Task: estimate the HSE06 hybrid DFT result for BaCaSnBi [Pmmm].
Answer: calculated bandgap 0.00 eV

Q: What does HSEsol give for Cd3PbSe4 [Pm-3m]?
A: The calculated bandgap is 0.00 eV.

Task: estimate the HSE06 hybrid DFT result for Cu2O (cuprous oxide) [Pn-3m] (uniaxially strained by +0.75% along [111]).
Answer: calculated bandgap 2.05 eV
When unstrained Cu2O (Pn-3m) is measured, the band gap is 2.2 eV (direct).

Q: What does HISS+SOC give for MgBeSnPbP2As2 [P1]?
A: The calculated bandgap is 0.99 eV.

Task: estimate the vdW-DF-cx result for Cs2LiInCl6 [P-3m1].
Answer: calculated bandgap 3.33 eV

Q: What does WC give for Ti5Te [Cmmm] (at 4 GPa)?
A: The calculated bandgap is 0.00 eV.

Q: What does TPSS give for ordered In0.5Ga0.5Sb [P-4m2]?
A: The calculated bandgap is 0.00 eV.
Experiment gives In0.5Ga0.5Sb (alloy, F-43m) a band gap of 0.43 eV.

Q: What does HISS give for FeGa2Si [P63/mmc] (biaxially strained by -3.6% in the (0001) plane)?
A: The calculated bandgap is 0.00 eV.

Task: estimate the AM05 result for W2IrCu [I4/mmm].
Answer: calculated bandgap 0.00 eV

Task: estimate the r2SCAN meta-GGA result for ordered Zr2In0.5Ga0.5 [I422].
Answer: calculated bandgap 0.00 eV

Task: estimate the rMS-RPBEl result for In2NiCu [P4/mmm] (lattice parameters set to Mg2NiCu values).
Answer: calculated bandgap 0.00 eV

Task: estimate the HSE06 hybrid DFT result for ordered Sn0.5Si3.5Ge3C [Imm2].
Answer: calculated bandgap 0.00 eV

Task: estimate the HSE06 hybrid DFT result for ordered In0.5Al0.25Ga0.25P0.5Sb0.5 [Pm].
Answer: calculated bandgap 0.71 eV

Task: estimate the r2SCANh result for MgHfO3 [R3c].
Answer: calculated bandgap 6.78 eV

Q: What does GW (G0W0 from r2SCAN) give for ordered Ga0.5Al0.5Se0.5S0.5 [P3m1] (biaxially strained by -3% in the (0001) plane)?
A: The calculated bandgap is 2.40 eV.

Task: estimate the HSE06 hybrid DFT result for Co2GaGe2 [P-3m1].
Answer: calculated bandgap 0.00 eV